First-principles data

Compound	Space group	System	Method	Result
orthorhombic Cr₄Tl₁₃Si₄	No. 44	-	PBE	largest local spin magnetic moment μ_spin 3.060 μ_B
tetragonal Y₂GeMoS₈	No. 119	-	PET-OMat-S (machine-learned potential)	frequency of the lowest Γ-point optical mode (negative values denote imaginary frequencies) -47.63 cm⁻¹
body-centered cubic copper	-	at 9 gigapascals	PBE	D(E) averaged from about 0.2 eV below to about 0.2 eV above E_F 0.303 states/eV per atom; mean Fermi speed 10.95 10⁵ m/s; enthalpy difference with respect to the hcp phase 29.50 meV atom⁻¹
beta-divanadium nitride	No. 162	-	PBE	cell volume per atom 10.5 Å^3/atom
tetragonal GdMn₈Fe₄	No. 139	-	PBE+U	net magnetic moment μ 0.24 μB/atom
monoclinic Hg₂Zn₂S₃Se	No. 6	-	Stillinger-Weber (force field)	frequency of the lowest Γ-point optical mode (negative values denote imaginary frequencies) 55.37 cm⁻¹
hexagonal NaLiS₂	No. 194	-	LDA	direction-averaged hole mass m_h (harmonic mean) 0.754 m0
TiNb2N3	C2/m	+0.5% biaxial strain in the (001) plane	PBEsol	D(E) averaged from about 0.4 eV below to about 0.4 eV above E_F 0.441 states/eV per atom; strain energy 0.912 meV atom⁻¹; half-trace of the in-plane stress tensor (compression negative) 2.817 GPa
rhombohedral VTaC₂	No. 166	-	PBE	D(E) averaged from about 0.2 eV below to about 0.2 eV above E_F 0.423 states/eV per atom; mean Fermi speed 4.751 10⁵ m/s
monoclinic PdPtGeSi	No. 6	lattice parameters set to PdNiGeSi values	PBEsol	theoretical VBM–CBM gap 0.00 eV
orthorhombic MnPd₂	No. 62	+1.5% [001] uniaxial strain, lateral dimensions fixed	PBEsol	mean nearest-neighbour distance 2.667 Å; shortest Pd–neighbor distance in the first coordination shell 2.656 Å; longest Pd bond length in the first coordination shell 2.789 Å
orthorhombic Cd₂MnO₄	No. 69	at 2.5 gigapascals	PBEsol	cell volume per atom 11.1 Å^3/atom
orthorhombic NbVO₄	No. 65	-	PBE	D_calc 5.158 g/cm³; mean nearest-neighbour distance 2.001 Å; a 6.624 Å; lattice parameter b 6.730 Å; lattice constant c 3.002 Å; avg. NN distance at the Nb site (6 neighbors) 2.011 Å
tetragonal Pb₂GaNbO₆	No. 123	lattice parameters set to Pb₂InNbO₆ values	PBEsol	mean nearest-neighbour distance 2.161 Å; avg. NN distance at the Ga site (6 neighbors) 2.062 Å
cubic ZrNi₃	No. 221	-	SevenNet-l3i5 (machine-learned potential)	E_f -0.44 eV atom⁻¹
trigonal Na₂LiClBr₂	No. 156	(0001) plane strained biaxially by -3%	PBE	strain energy 6.336 meV atom⁻¹; half-trace of the in-plane stress tensor (compression negative) -1.444 GPa